We ran PET-OMat-S (machine-learned potential) on Y6Rh5Pd in Cmmm, No. 65 and found that its E_form is -0.85 eV per atom.